Computed values

Calculations on monoclinic Cu9O10 (space group C2/m) with r²SCAN+U+rVV10 yield a volume per atom of 10.6 Å^3/atom.
With r²SCAN+rVV10, we obtain for monoclinic Pb3Bi24ThTe12Se12S4 (space group Cm) a volume per atom of 31.8 Å^3/atom.